crystal	space group	case	theory	remark	result
gaseous AlCl3(NHMe2)⁻	-	doublet, anion of: trichloro(dimethylamine)aluminium	ωB97X-D3(BJ)	the ion is at best metastable	highest chlorine atomic spin population (Hirshfeld) 0.13; Hirshfeld spin population on the dimethylamine ligand 0.03
dehydrated amorphous SiO₂ with strained, exposed Si sites and 1.4 free OH/nm²	-	I atom (in HfI4; bonded to Hf, and to Si of the surface) of reacted HfI4 (inserted into a surface Si-O bond), coverage 0.69 per nm²	r²SCAN on r²SCAN+rVV10 geometries	one small patch, and a learned potential made the glass; the surface is metastable, as it has a lower form; other products may be lower	ground-state q_Bader(I) -0.53 e; final-state Bader charge of I, including the core-hole charge 0.08 e; gain in QTAIM electron population of the adsorbate due to the core hole (exaggerates the charge transfer) 0.23
gas-phase dissociative ionization e⁻ + GaH3(NMe3) → GaH3 + NMe3⁺ + 2 e⁻	-	-	PBE0-D3(BJ)//ωB97X-D3(BJ)	not checked against measurements	thermochemical onset at 0 K 8.61 eV
amorphous InGaZnO₄ with a low mass density of 5.53 g cm⁻³	-	O atom (bonded to 1 In, 1 Ga and 2 Zn; 2.87 Å from the defect) at an O vacancy (charge 0; the missing O was bonded to 1 Ga and 3 Zn; nearest metals Zn at 1.7 Å, Ga at 1.8 Å, Zn at 2.2 Å, Zn at 3.3 Å and Zn at 3.5 Å)	LAK on r²SCAN geometries	such values missed their lab check; a learned potential made the glass	C_Q (e²qQ/h) of ¹⁷O 2.07 MHz
tetragonal (P4mm) BaTiO₃(001) sandwiched between short-circuited Ir(001) electrodes	-	16 cation planes thick, ending in TiO2 below and BaO above, fcc Ir strained to fit the film, abrupt single-domain model	LDA on r²SCAN+rVV10 geometries	not checked against measurements	net energy change on reversing the polarization from down to up -0.30 J m-2
one Na atom on free-standing graphene with a trivacancy	-	-	HSE06+rVV10 on r²SCAN+rVV10 geometries	the same calculation in r2SCAN+rVV10 missed its lab check	binding strength at the deepest site, measured from the isolated atom (positive if bound) 2.44 eV; transition-state energy for penetration relative to the free atom -0.49 eV; most favorable site energy, adatom on the perfect sheet as reference -1.64 eV; energy at the through-sheet saddle point with respect to an adatom on the defect-free sheet 0.30 eV
amorphous 5:1:6 indium-gallium-zinc oxide	-	In atom (bonded to 5 O; 3.93 Å from the defect) at an O vacancy holding two H (charge 0; as two H on metals; the missing O was bonded to 3 In; nearest metals In at 2.0 Å, In at 2.4 Å, In at 2.5 Å, In at 2.6 Å and In at 3.1 Å)	LAK on r²SCAN geometries	such values missed their lab check, which had only other elements; a learned potential made the glass; includes a lasting rearrangement of the glass	quadrupole coupling constant C_Q of ¹¹⁵In -82 MHz
gaseous RhO2	-	name: rhodium dioxide	ωB97M-V//ωB97X-D3(BJ)	-	Rh 5s component of the MO hosting the attached electron after geometry relaxation of the anion 40 %; Rh 4d component of the MO hosting the attached electron after geometry relaxation of the anion 35 %; O 2p component of the MO hosting the attached electron after geometry relaxation of the anion 22 %; RMS radius of the excess-electron orbital in the relaxed anion 1.6 angstrom
hydroxylated monoclinic ZrO2(-111), with 2.3 terminal OH, 2.3 bridging OH and 2.3 H2O per nm²	-	reaction O-H* + GaMe3 → O-GaMe2* + CH4 (first ligand exchange), 1.33 nm² cell	rev-vdW-DF2//r²SCAN+rVV10	not checked against measurements; other bonds change too	E_ads before reaction (negative = bound) -0.82 eV
clean α-MoO₃(010)	-	ligand transfer O* + Hacnac → O-H* + acnac* (acnac = 4-iminopent-2-en-2-olate), which hands acnac to a top Mo atom (originally bonded to 6 O), 1.29 nm² cell	RPBE//r²SCAN+rVV10	not checked against measurements; its electronic state is in doubt; the slab may be too thin	E_ads before reaction (negative = bound) -0.03 eV
the reaction SiBr4* → SiBr3* + Br* on Si-terminated C49-TiSi2(021) (axes a < c < b)	-	-	rev-vdW-DF2	not checked against measurements	reaction energy at infinite separation of the adsorbed species -1.40 eV
interstitial H in amorphous In-Ga oxide (In:Ga = 2:1)	-	180-atom sample no. 3, Fermi level at the conduction band minimum, against ½H2	HSE06	a learned potential made the glass; not checked against measurements	E_f at the most stable site (q = +1) -1.43 eV; E_form at the most stable site (q = -1, hydride only for q = -1) 1.02 eV
W at the Σ19 (116)[1-10] symmetric tilt grain boundary in bcc Mo	-	1.63 solute atoms per nm²	PBEsol	the same calculation in r2SCAN missed its lab check; the solute's site lies off the boundary plane	impurity segregation energy at its preferred segregation site, relative to its preferred site in bulk molybdenum (negative if bound) 0.00 eV
CF4 adsorbed on Si(100)-(2×1), with one Cl on each dimer atom	-	coverage 0.85 per nm², intact	r²SCAN+rVV10	-	smallest interatomic distance between non-bonded adsorbate F and surface Cl atoms 3.20 angstrom; maximum adsorption-induced C–F bond length change -0.001 angstrom
β-Si3N4(0001) with 6.0 NH2 and 6.0 NH per nm²	-	reaction N-H* + WCl5 → N-WCl4* + HCl (first ligand exchange), 1.50 nm² cell	RPBE//r²SCAN+rVV10	r2SCAN+rVV10 missed its lab check on barriers; a lower path may exist	activation barrier relative to an intermediate 0.52 eV; ΔETS with reactants at infinite separation as reference 0.62 eV; reverse activation energy from an intermediate 0.28 eV
bare (0001) face of ruthenium	-	full inhibitor layer of butanethiol (bound by BuSH → C4H9S* + ½ H2), 1.57 nm² cell, 5.7 molecules per nm²	rev-vdW-DF2//r²SCAN+rVV10	r2SCAN+rVV10 missed its lab check on layers' densities and losses	average reaction energy per molecule -2.21 eV; reaction energy for returning the most weakly bound molecule to the layer -1.92 eV
initially bare Si0.5Ge0.5(100), with buckled dimers (p(2×2)), after adsorbing 16.3 F per nm²	-	1.23 nm² cell	r²SCAN+rVV10	a rebuilt layer, which a real surface needn't reach; one random arrangement of the alloy	number of back bonds broken in the simulation cell 15
TiB₂	P6/mmm	Al at the Ti position (Al_Ti)	PBEsol on r²SCAN geometries	not checked against measurements; may not be converged with the cell's size	E_sol(Al), μ_Al = E_bulk(Al), μ_Ti = E_bulk(Ti) 3.45 eV
Si substituting for Cu at the (211) twin boundary in θ-CuAl2	-	1.36 solute atoms per nm²	RPBE	not checked against measurements; may include another fault beside the boundary	energy of segregation from the same kind of site in bulk CuAl₂ to the most stable site (negative if bound) -0.13 eV
hydroxylated monoclinic HfO2(-111), with 2.3 terminal OH and 2.3 bridging OH per nm²	-	surface O atom (bonded to Hf, and to Si of the adsorbate; accepting an H bond from O; level with the adsorbate-free surface's top heavy atom) beside the adsorbed product of the step O-H* + SiMe3Cl → O-SiMe3* + HCl, coverage 0.76 per nm²	r²SCAN+rVV10	the product may have lower forms	d_O-Hf 2.00 angstrom; interatomic distance of the O-Si bond (substrate to adsorbate) 1.63 angstrom; H···acceptor distance of the hydrogen bond accepted from O 1.96 angstrom
gaseous ZrCl3(OSiH3)	-	name: trichloro(siloxo)zirconium	B2GP-PLYP-D3(BJ)//ωB97X-D3(BJ)	not checked against measurements	vertical ionization potential 11.69 eV; first adiabatic ionization energy 10.86 eV; vertical electron affinity EA_v 0.36 eV; adiabatic electron affinity 1.16 eV; first VDE of the corresponding monoanion 2.04 eV
an extra F atom in amorphous Ta36Si14N50	-	mean over cells, most stable site half filled in equilibrium with ideal F2 gas	RPBE on rescaled r²SCAN geometries	not checked against measurements; a cell of the glass isn't fully settled; a learned potential made the glass	log10 of the gas pressure in bar at 25 °C -103.5; log10 of the gas pressure in bar at 100 °C -80.9; log10 of the gas pressure in bar at 400 °C -40.9
amorphous 2:3:1 indium-gallium-zinc oxide	-	Ga atom (bonded to 4 O; 3.91 Å from the defect) at an O vacancy holding two H (charge +2; as one H on metal and a hydroxyl; the missing O was bonded to 2 In, 1 Ga and 1 Zn; nearest metals Ga at 1.8 Å, In at 2.2 Å, Zn at 2.5 Å, In at 2.5 Å and In at 3.6 Å)	r2SCAN	such values missed their lab check; a learned potential made the glass	quadrupole interaction constant C_Q of the ⁷¹Ga nucleus -20.2 MHz; EFG tensor asymmetry 0.26
amorphous 4:2:3 indium-gallium-zinc oxide	-	O atom (bonded to 2 In and 1 Ga; 2.84 Å from the defect) at interstitial H (charge -1; as H on metal; nearest metals In at 1.9 Å, In at 2.1 Å, In at 3.0 Å, Zn at 3.3 Å and Ga at 3.6 Å)	HSE06 on r²SCAN geometries	such values missed their lab check; a learned potential made the glass; usually not the lowest form at this charge	C_Q (e²qQ/h) of ¹⁷O 6.32 MHz
gas-phase dissociative electron attachment e⁻ + AuMe(CNMe) → Au(CNMe)⁻ (as loosely held pieces) + CH3	-	CNMe: methyl isocyanide	r²SCAN-D4//ωB97X-D3(BJ)	not checked against measurements	thermochemical onset at 0 K 1.83 eV
the second transition state in the aqueous oxidation of the Si-Si bond of Si(SiH3)2(OH)-SiH3 (a cluster model of silicon) by H2O2	-	1 further explicit water, etchant at 1 mol/L, multistep oxidation; at this point: Si-O forms, Si-Si breaks, O-O breaks and 2 H transfers	ωB97M-V/SMD//B3LYP-D4	-	Wiberg bond index of the Si–Si bond to the leaving group 0.79; IAO-derived charge of the silicon center 0.76 e; leaving Si atom charge (IAO) 0.34 e
NH₂NH adsorbate on Cu(111)	-	-	r²SCAN+rVV10//rev-vdW-DF2	the same calculation in rev-vdW-DF2 missed its lab check	formation energy relative to NH₃(g) and H₂(g) 1.23 eV
Ga-Zn-O in the amorphous phase (Ga:Zn at. ratio 1:5)	-	Ga atom (neighbours O at 1.84, 1.90 and 1.92 Å; H at 1.57 Å; nearest metal Zn at 2.81 Å; 1.57 Å from the defect) at an O vacancy holding one H (charge 0; as H on metal; the missing O was bonded to 1 Ga and 2 Zn; nearest metals Ga at 1.6 Å, Zn at 2.1 Å, Zn at 2.9 Å, Zn at 3.1 Å and Zn at 3.5 Å)	LAK on r²SCAN geometries	a learned potential made the glass; this form is never the stable one in HSE06	s-projected atomic spin population (PAW sphere) 0.002 electrons; on-site p spin magnetisation within the PAW radius 0.005 electrons; d-projected spin population within the atomic PAW sphere 0.000 electrons
gas-phase dissociative ionization e⁻ + Co(MeCp)(CO) → Co(MeCp)⁺ + CO + 2 e⁻	-	-	r²SCAN-D4//ωB97X-D3(BJ)	not checked against measurements	thermochemical onset at 0 K 9.17 eV
sinoite (Si₂N₂O)	-	vacancy-F pair (V_N–F_O), charge -1, spin 1/2, about C1 symmetry, nucleus: F with 1 Si at 1.68 Å, part of the defect, 1.68 Å from the atom with the most spin	DD-PBE0 on HSE06 geometries	-	a_iso(¹⁹F) 99.8 MHz; anisotropic hf coupling A_aniso of ¹⁹F (A∥ = A_iso + 2A_aniso) 24.1 MHz; Voronoi spin population of the atom 0.018 electrons
isolated AlN(0001) slab of 10 cation planes built from the P6_3mc wurtzite phase	-	2×2 cell, with 1 × (N³⁻ added on the positive face and N³⁻ taken off on the negative face) per 33 Å² cell	LDA on r²SCAN+rVV10 geometries	not checked against measurements; unsure, as the film's gap is nearly or fully closed in r2SCAN+rVV10	E_surf (mean of both faces) 3.36 J m-2; energy above the bulk wurtzite phase (P63mc) 349.3 meV per cation; ΔE per added surface charge pair vs. the bare slab (ΔE < 0 is favorable) -2.039 eV; vacuum-level shift on going from the negatively to the positively polarised face -0.26 eV
Ruddlesden-Popper-type Sr₃Ti₂O₇	-	(001) film at -0.5% biaxial strain, space group I4/mmm, the ideal Ruddlesden-Popper cell's axes a ≤ b, single domain at 0 K and fixed strain	r²SCAN+rVV10 with PBEsol's Born charges and ε∞	this method missed its lab check	Tr(ε_static)/3 76.6; static dielectric constant perpendicular to the film 29.2; static dielectric constant along a 100; zero-frequency dielectric constant for E ∥ b 100; static permittivity εc 29.2